First-principles data

With rigid-ion Morse (force field), we obtain for the (001) surface of Ba2MgO3 [C2/c] (6.2 Å film) a surface energy γ of 0.92 J m-2. With HSE06, we obtain for the (1 0 0) face of NbNiTa [#70] (7.5 Å thin film) a theoretical Eg of 0.00 eV.